Formula & Symmetry & Case & Theory & Remark & WF [eV] & measured \\
\hline
fcc Co & - & (111) surface plane, 8.1 Å thin film & DFT-PBE & - & 4.96 & Co (fcc, Fm-3m): work function 5 eV \\
α-Bi2Pd & C2/m & (110) surface, 8.2 Å film & DFT-PBEsol & - & 4.10 & - \\
rhombohedral TaNbC$_2$ & R$\bar{3}$m & (10$\bar{1}$0) surface plane, 3.6 Å thin film & DFT-r2SCAN & - & 3.61 & - \\
Cu2Sb-type Fe$_2$As & - & (100) surface plane, 9.2 Å thin film & DFT-PBE & - & 4.56 & - \\
monoclinic NiCu & C2/m & (110) surface plane, 7.2 Å thin film & DFT-PBE & - & 4.40 & - \\
Fe$_3$Ni$_2$ & - & (001) slab, approximately 13 Å in thickness, {100}-oriented with respect to the parent tetragonal axes & DFT-PBEsol & - & 4.56 & - \\
FeB-type ZrSi & - & (001) surface plane, 5.3 Å thin film & DFT-r2SCAN & - & 3.96 & - \\
Janus PtSSe & - & two-dimensional crystal, 4-layer stack & PBE+D3(BJ) & doubtful & 5.59 & - \\